GaGeO2 (R-3m) / DFT (r2SCAN) / formation enthalpy -1.46 eV per atom
zinc-blende ZnTe / DFT (r2SCAN) / formation enthalpy -0.57 eV per atom; vs observed: formation enthalpy = -120.5 kJ/mol, or -0.6244 eV/atom (zincblende, 298 K)
wurtzite InN (P63mc) / r2SCAN+rVV10 / formation enthalpy -0.15 eV per atom; vs observed: formation enthalpy = -4.8 kcal/mol, or -0.104 eV/atom (298 K)
ordered CaHf0.125Ti0.875TeO6 (P312) / HSEsol / formation enthalpy -2.40 eV per atom
Mg8Sc15InO32 (R-3m) / PBE0 / formation enthalpy -3.35 eV per atom
CuGaGeTe4 (I-4) / r2SCAN+rVV10 / formation enthalpy -0.21 eV per atom
orthorhombic perovskite LaGaO3 / DFT (r2SCAN) / formation enthalpy -2.97 eV per atom
V8C7 (P4_332) / DFT (PBEsol) / formation enthalpy -0.63 eV per atom
Sc3NiGe3 (C2/m) / DFT (r2SCAN) / formation enthalpy -0.87 eV per atom
NH4GaF4 (I4/mcm) / r2SCAN+rVV10 / formation enthalpy -1.76 eV per atom
Tm2N (R-3m) / DFT (r2SCAN) / formation enthalpy -1.33 eV per atom
LaAu2 (P6/mmm) / DFT (r2SCAN) / formation enthalpy -0.89 eV per atom
In2GeSe (I-42d) / r2SCAN+rVV10 / formation enthalpy -0.31 eV per atom
spinel ZnGa2O4 (Fd-3m) / r2SCAN+U / formation enthalpy -2.10 eV per atom
Ca4IrO6 (R-3c) / hybrid DFT (HSE06) / formation enthalpy -2.41 eV per atom
CaIn2Se4 (Cccm) / r2SCAN+rVV10 / formation enthalpy -1.12 eV per atom